DFT results

formula  system  functional  remark  result
near-interface C dangling bond with three Si neighbours in SiO<sub>2</sub> on the polar 4H-SiC surfaces  0.8 Å into the 4H-SiC from interface 2, the C face, (000-1), of 4H-SiC against SiO2, total charge 0, reaction: C• + H2 → C-H + H  RPBE  one path at one site in one model; the same calculation in HSE06 missed its lab check  initial-state energy relative to the isolated neutral dangling bond and gas-phase H<sub>2</sub> 0.74 eV; apparent activation energy relative to the separated neutral dangling bond and gas-phase H<sub>2</sub> 0.87 eV; reaction energy referenced to isolated reactants, with the products fully separated 0.33 eV
near-interface N dangling bond back-bonded to two Si for Si<sub>3</sub>N<sub>4</sub> on Si(001)  0.4 Å into the Si from interface 1, total charge 0, reaction: N• + H2 → N-H + H  r2SCAN+rVV10  one path at one site in one model; the released atom ends up bonded, not free; the reactants have a lower arrangement; not checked against measurements  initial-state energy relative to the isolated neutral dangling bond and gas-phase H<sub>2</sub> 0.66 eV
a Ge dangling bond (backed by three Ge) near the interface of SiO2 on Ge(001)  1.1 Å into the Ge from interface 2, total charge 0, reaction: Ge• + H2 → Ge-H + H  r²SCAN  one path at one site in one model; not checked against measurements  initial-state energy relative to the isolated neutral dangling bond and gas-phase H<sub>2</sub> -0.04 eV; reaction energy referenced to isolated reactants, with the products fully separated 1.56 eV
threefold-coordinated Si atom bonded to two Si and one O, close to the interface of Hf<sub>0.5</sub>Zr<sub>0.5</sub>O<sub>2</sub>/SiO<sub>2</sub> on Si(001)  0.5 Å into the Si from interface 4, the lower (001) face of Si against SiO2, total charge 0, reaction: Si• + H2 → Si-H + H  r²SCAN  one path at one site in one model; the released atom ends up bonded, not free; the same calculation in HSE06 missed its lab check  initial-state energy relative to the isolated neutral dangling bond and gas-phase H<sub>2</sub> -0.17 eV; apparent activation energy relative to the separated neutral dangling bond and gas-phase H<sub>2</sub> 0.91 eV; energy change from the isolated neutral dangling bond and gaseous H<sub>2</sub> to the final state -0.53 eV; reaction energy referenced to isolated reactants, with the products fully separated 1.02 eV